DFT results

Li2PbNAs (P4/mmm) (-1% biaxial strain in the (001) plane) was studied in optB88-vdW (remark: without LO-TO splitting), where its highest optical phonon frequency at Γ equals 529 1/cm.

Within DFT (PBEsol), orthorhombic AgCoNbRh (Pmmm, #47) (+2% (001) biaxial strain) is found to have an average DOS within approximately ±0.2 eV of the Fermi level of 0.280 states/eV per atom, a mean carrier speed at the Fermi energy of 3.592 10⁵ m/s, a strain energy of 11.06 meV atom⁻¹ and an average in-plane stress (tensile positive) of 6.266 GPa.

monoclinic ordered TiSe0.5Te1.5 (P2_1/m, #11) was studied in rev-vdW-DF2, where its average DOS within approximately ±0.4 eV of the Fermi level equals 0.531 states/eV per atom.

Within WC, tetragonal O6Pb2ScTa (P4/mmm, #123) (starting from the P4/mmm structure) is found to have a cell volume per atom of 13.3 Å³ per atom.

Within MACE-MPA-0 (machine-learned potential), orthorhombic O2RhS2Sr2 (Imm2, #44) (remark: doubtful: it relaxed to a cell whose proportions differ from the given one's by over 8%) is found to have a lowest Γ-point phonon frequency excluding acoustic modes (imaginary reported as negative) of -60.88 1/cm.

Within PBE0, TiO2 (Fd-3m) is found to have a calculated VBM–CBM gap of 5.84 eV. When TiO2 (TiO2(B)) is measured, the band gap is 3.0 eV (n-type).

monoclinic CdHgMg2Te4 (Cm, #8) (-0.75% (001) biaxial strain) was studied in DFT (PBEsol), where its maximum first-shell bond length around tellurium equals 2.827 angstrom and its strain perpendicular to the (001) plane equals 0.921 %.

anti-CdCl2-type Cs2O (R-3m) (-1% biaxial strain in the (0001) plane) was studied in DFT (PBEsol), where its unit-cell edge length a equals 4.084 angstrom, its length of lattice vector c equals 20.89 angstrom, its theoretical density equals 4.653 g/cc, its avg. NN distance rNN equals 2.810 angstrom, its distance from oxygen to the closest atom in its first coordination shell equals 2.810 angstrom and its maximum first-shell bond length around oxygen equals 2.810 angstrom. Experimentally, unstrained Cs2O (R-3m) has a density of 4.65 g/cm³. Experimentally, unstrained Cs2O (anti-CdCl2 type, R-3m) has a = 4.256, c = 18.99 Å (single crystal, single-crystal X-ray diffraction).

monoclinic ordered NbAs0.5P0.5 (Cm, #8) was studied in DFT (PBEsol), where its distance from arsenic to the closest atom in its first coordination shell equals 2.581 angstrom and its maximum first-shell bond length around arsenic equals 2.614 angstrom.

Within PET-MAD-S 1.6 (machine-learned potential), orthorhombic GeSeSnTe (Pmm2, #25) (+1.5% (001) biaxial strain) is found to have a lowest Γ-point phonon frequency excluding acoustic modes (imaginary reported as negative) of -52.91 1/cm.

Within LDA (VWN), orthorhombic ordered W0.5Mo0.5 (Cmmm, #65) (-3% (100) biaxial strain) is found to have an average DOS within approximately ±0.2 eV of the Fermi level of 0.556 states/eV per atom.

Nb2MoReS8 (Pmm2) (-0.8% uniaxial strain along [100]) was studied in GFN1-xTB (tight binding), where its average DOS within approximately ±0.4 eV of the Fermi level equals 0.353 states/eV per atom, its strain energy equals 0.376 meV atom⁻¹ and its uniaxial tensile stress (negative in compression) equals -1.071 GPa.